tetragonal AlZn2Ag in I-4m2 by DFT (PBEsol) => cell volume per atom 15 A^3/atom
BeCd3S2Se2 in R3m, +0.5% biaxial strain in the (10-10) plane by DFT (r2SCAN) => cell volume per atom 24 A^3/atom